When a free-standing (001) film of 6 cation layers cut from brookite (Pbca) TiO2 (indexed on a 9.2 × 5.4 × 5.1 Å cell, with 7 H2O taken up on each face per 50 Å² cell) is calculated with one-shot HSE06 on r2SCAN+rVV10 orbitals and geometries (remark: not checked against measurements; some molecules are loosely bound and turn easily; sensitive to the arrangement of H; one-shot gaps come out too wide in this compound; the k-mesh can miss a band edge), the bulk-referenced electron affinity (average of the two surfaces) is 3.30 eV.

When an m-Hf₀.₅Zr₀.₅O₂ (111) slab in vacuum (P21/c, 5 cation layers) (Hf and Zr in alternate planes, with 1 HF taken up on each face per 49 Å² cell) is calculated with r2SCAN+rVV10 (remark: not checked against measurements; sensitive to the arrangement of H; the k-mesh can miss a band edge), the bulk-referenced electron affinity (average of the two surfaces) is 3.42 eV.

We ran one-shot HSE06 on r2SCAN+rVV10 orbitals and geometries on an m-ZrO₂ (1̄11) slab in vacuum (P21/c, 5 cation layers) (with 1 × (O replaced by 2 Cl) on each face per 44 Å² cell) (remark: not checked against measurements; the k-mesh can miss a band edge) and found that its bulk-referenced electron affinity (average of the two surfaces) is 3.49 eV.

We ran HSE06 on r2SCAN+rVV10 geometries on a wurtzite AlN (101̄0) slab model (space group P63mc, 6 cation layers, no substrate) (at -2% biaxial strain, bare) (remark: not checked against measurements; the k-mesh can miss a band edge) and found that its bulk-referenced electron affinity (average of the two surfaces) is 0.80 eV.

We ran one-shot HSE06 on r2SCAN+rVV10 orbitals and geometries on a free-standing rutile (P42/mnm) GeO₂(101) slab with 4 cation layers (bare) (remark: not checked against measurements; the k-mesh can miss a band edge) and found that its bulk-referenced electron affinity (average of the two surfaces) is 4.97 eV.

We ran r2SCAN+rVV10 on the 10-cation-layer free-standing (2̄01) slab of C2/m θ-Al₂O₃ (indexed on a 11.8 × 2.9 × 5.6 Å cell, bare) (remark: not checked against measurements; the k-mesh can miss a band edge) and found that its bulk-referenced electron affinity (average of the two surfaces) is 2.80 eV.

We ran r2SCAN+rVV10 on a freestanding (011)-oriented HfO₂ thin film 12 cation layers thick, cut from the ferroelectric orthorhombic Pca2_1 phase (polar axis c, with 1 × (F⁻ added on the positive face and O replaced by F on the negative face) per 37 Å² cell) (remark: not checked against measurements; the k-mesh can miss a band edge) and found that its electron affinity from the bulk CBM at the positive polar surface is 3.81 eV and its electron affinity from the bulk CBM at the negative polar surface is 1.55 eV.

We ran one-shot HSE06 on r2SCAN+rVV10 orbitals and geometries on a wurtzite ZnO (112̄0) slab model (space group P63mc, 10 cation layers, no substrate) (with 1 HCl taken up on each face per 29 Å² cell) (remark: not checked against measurements; sensitive to the arrangement of H; the k-mesh can miss a band edge) and found that its bulk-referenced electron affinity (average of the two surfaces) is 5.64 eV.

When a free-standing (100) film of 6 cation layers cut from β (C2/m) Ga2O3 (indexed on a 12.2 × 3.0 × 5.8 Å cell, 2×1 cell, with 2 × (O replaced by 2 F) on each face per 35 Å² cell) is calculated with one-shot HSE06 on r2SCAN+rVV10 orbitals and geometries (remark: not checked against measurements; the k-mesh can miss a band edge), the bulk-referenced electron affinity (average of the two surfaces) is 6.09 eV.

When a free-standing (01-11) film of 6 cation layers cut from hexagonal (P-3m1) La2O3 (indexed on a 3.9 × 3.9 × 6.1 Å cell, bare) is calculated with one-shot HSE06 on r2SCAN+rVV10 orbitals and geometries (remark: not checked against measurements; the k-mesh can miss a band edge), the bulk-referenced electron affinity (average of the two surfaces) is 0.48 eV.